DFT results

[HSE] rhombohedral CoPt₂Rh (space group R3̄m) (remark: doubtful: it includes the strain energy of another functional's geometry): energy of formation = -0.20 eV/atom
[HISS] monoclinic Al₈CuGd₂Ge₄Pt (space group C2/m) (remark: doubtful: it includes the strain energy of another functional's geometry): energy of mixing from GdPtAl4Ge2 and GdCuAl4Ge2 in the R-3m structure = -5.324 meV/atom
[GGA-PBEsol] K2NiF4-type Ba₂O₄Sn: energy of formation = -2.50 eV/atom
[r²SCAN] Co3NiCu3 (space group Imm2), (010) surface, 5.2 Å film: density of states within about 0.2 eV of the Fermi level = 0.684 states/eV per atom, spin polarisation near the Fermi level = -52.38 %, largest spin moment on one atom = 2.123 μB
[r²SCAN] orthorhombic AlSr (space group Cmcm), neutral Al on the Sr site (Al_Sr), 32-atom cell, Al-rich: defect formation energy = -0.19 eV
[PBEsol+DMFT] MnGa (space group R-3m): largest lasting moment of a d shell in the paramagnet = 1.964 μB, largest instantaneous moment of a d shell = 2.664 μB
[HSE] N₂O₆Pd, two-dimensional (2D) nanosheet: computed widest gap near the Fermi level = 3.618 eV, computed gap between filled and empty levels = 3.618 eV
[GGA-PBEsol] (001) tetragonal Li₂O surface (space group P4₂/mnm), 9.2 Å film: ionization energy = 4.86 eV
[r²SCAN] (101̄0) trigonal Ag₂Cr₂Se₆Ti surface (space group P3̄1m), 5.4 Å film: work function = 5.10 eV
[HSE] orthorhombic AlO₅ScTi (space group Cmc2₁), P incorporated on the O sublattice (P_O) (site 1 of 5), 1 in 30: computed widest gap near the Fermi level = 2.104 eV, computed gap between filled and empty levels = 2.104 eV, net spin moment of the cell = 1 μB, largest spin moment on one atom = 0.559 μB
[HSE] (112̄0) rhombohedral CMn₂Zn surface (space group R3̄m), 4.2 Å film: density of states within about 0.2 eV of the Fermi level = 0.327 states/eV per atom, spin polarisation near the Fermi level = -24.85 %, largest spin moment on one atom = 3.225 μB
[r²SCAN] tetragonal Se₅Sr₄Y (space group I4/m), neutral missing Se atom (V_Se) (next to 4 Sr and 2 Y), 30-atom cell: density of states within about 0.4 eV of the Fermi level = 0.317 states/eV per atom